Simulation summary

Hg2Zn3Te5 (I-42d) was studied in r2SCAN+rVV10, where its mean atomic volume equals 30.5 Å3/atom.

Mg2MoSe3 (P1) was studied in r2SCAN+rVV10, where its mean atomic volume equals 20.5 Å3/atom.

TeSeO (R-3m) was studied in r2SCAN+rVV10, where its mean atomic volume equals 20.0 Å3/atom.

SrMnGa2O6 (P21/c) was studied in r2SCAN+U, where its mean atomic volume equals 12.9 Å3/atom.